Simulation summary

Compound; Space group; Case; Theory; Remark; Result
TiHfV₂N₄; P3m1; -; TPSS; -; average DOS within approximately ±0.2 eV of the Fermi level 0.572 states/eV per atom
CaIn₃Al; I4mm; at 2 GPa; HSE06; -; average DOS within approximately ±0.2 eV of the Fermi level 0.211 states/eV per atom
La₂AgAu; Amm2; -; vdW-DF-C09; -; "average DOS within approximately ±0.2 eV of the Fermi level 0.854 states/eV per atom; average band velocity magnitude at E_F 3.281 10⁵ m/s"
ScAu4; I4/m; +0.8% uniaxial strain along [110]; LAK; -; average DOS within approximately ±0.2 eV of the Fermi level 0.278 states/eV per atom
MnAlH₆; R3̄; -; HSE06; doubtful: it relaxed to a cell whose proportions differ from the given one's by over 8%; "average DOS within approximately ±0.2 eV of the Fermi level 0.066 states/eV per atom; spin polarization near the Fermi level 100 %; highest spin magnetic moment among all atomic sites 3.465 μ_B"
B2 TiCo; Pm3̄m; -; LDA; -; "average DOS within approximately ±0.2 eV of the Fermi level 1.327 states/eV per atom; average band velocity magnitude at E_F 3.258 10⁵ m/s; highest spin magnetic moment among all atomic sites 0.000 μ_B"
CoP; Pnma; -; WC; -; average DOS within approximately ±0.2 eV of the Fermi level 0.539 states/eV per atom
MgAu5; P-62m; -; PBEsol; -; average DOS within approximately ±0.2 eV of the Fermi level 0.278 states/eV per atom
MnRh₂Ga; Fm3̄m; ε_[001] = -0.75%, uniaxial; PBEsol; -; "average DOS within approximately ±0.2 eV of the Fermi level 0.619 states/eV per atom; average band velocity magnitude at E_F 2.179 10⁵ m/s; spin polarization near the Fermi level 86.94 %; highest spin magnetic moment among all atomic sites 3.403 μ_B; E_strained − E_unstrained 0.448 meV/atom; uniaxial stress (tension positive) -1.440 GPa"
Y₂ZnPd₃; R3̄m; -; r²SCAN; -; "average DOS within approximately ±0.2 eV of the Fermi level 0.506 states/eV per atom; Hill shear modulus 42.39 GPa; Hill-averaged Young's modulus 113.3 GPa; single-crystal elastic constant C11 188.0 GPa; single-crystal elastic constant C12 70.31 GPa; single-crystal elastic constant C13 79.42 GPa"
V₄NiZn; P4/mmm; -; PBEsol; -; average DOS within approximately ±0.2 eV of the Fermi level 0.973 states/eV per atom
W₄Nb₃Mo; Cm; under biaxial strain of +1.5% in the (001) plane; N12; -; "average DOS within approximately ±0.2 eV of the Fermi level 0.512 states/eV per atom; E_strained − E_unstrained 7.102 meV/atom; mean in-plane stress σ_∥ (positive = tensile) 5.108 GPa"
CoAg₄Sn; C2/m; -; PBEsol+SOC; -; "average DOS within approximately ±0.2 eV of the Fermi level 0.731 states/eV per atom; highest spin magnetic moment among all atomic sites 1.558 μ_B; maximum on-site orbital magnetic moment (absolute value) 0.173 μ_B"
MgHfIrZn; F-43m; -; r²SCAN; -; "average DOS within approximately ±0.2 eV of the Fermi level 0.512 states/eV per atom; average band velocity magnitude at E_F 5.217 10⁵ m/s; direction-averaged ω_p 4.829 eV; ⟨ρλ⟩ (orientational average) 11.44 10⁻¹⁶ Ω m²"
MnCo₂Pd; P4mm; -; HSE06; -; "average DOS within approximately ±0.2 eV of the Fermi level 0.290 states/eV per atom; spin polarization near the Fermi level -31.15 %; highest spin magnetic moment among all atomic sites 4.084 μ_B"
MgPt₅; Cmmm; ε_[100] = -0.75%, uniaxial; PBEsol; -; "average DOS within approximately ±0.2 eV of the Fermi level 0.810 states/eV per atom; E_strained − E_unstrained 0.566 meV/atom; uniaxial stress (tension positive) -1.435 GPa"
Au₄AgIn; C2/m; ε_[001] = -0.8%, uniaxial; PBEsol; -; "average DOS within approximately ±0.2 eV of the Fermi level 0.311 states/eV per atom; E_strained − E_unstrained 0.080 meV/atom; uniaxial stress (tension positive) -0.313 GPa"
FeNi₃S₄; P4̄3m; -; r²SCAN; doubtful; "average DOS within approximately ±0.2 eV of the Fermi level 0.531 states/eV per atom; spin polarization near the Fermi level 66.81 %; highest spin magnetic moment among all atomic sites 2.320 μ_B"
WTiSiC₃; P3m1; -; LDA (VWN); -; average DOS within approximately ±0.2 eV of the Fermi level 0.387 states/eV per atom
HfMnAu₄; C2/m; -; PBEsol; -; "average DOS within approximately ±0.2 eV of the Fermi level 0.379 states/eV per atom; spin polarization near the Fermi level 32.20 %; Hill shear modulus 49.36 GPa; Hill-averaged Young's modulus 134.2 GPa; highest spin magnetic moment among all atomic sites 4.018 μ_B; ν_VRH 0.359"
TiNbSe4; P2/m; +2% biaxial strain in the (001) plane; r2SCAN+D3(BJ); -; "average DOS within approximately ±0.2 eV of the Fermi level 0.511 states/eV per atom; E_strained − E_unstrained 7.836 meV/atom; mean in-plane stress σ_∥ (positive = tensile) 2.825 GPa"
MgAg₂Al₂; C2/m; under biaxial strain of +2.4% in the (001) plane; TASK; -; average DOS within approximately ±0.2 eV of the Fermi level 0.216 states/eV per atom
Ag₂In₂Se₃S; Pm; +2% [010] uniaxial strain, lateral dimensions fixed; optB86b-vdW; -; average DOS within approximately ±0.2 eV of the Fermi level 0.059 states/eV per atom
SrMg₂Rh; R3m; -; v2-sregTM; -; "average DOS within approximately ±0.2 eV of the Fermi level 0.489 states/eV per atom; average band velocity magnitude at E_F 5.066 10⁵ m/s"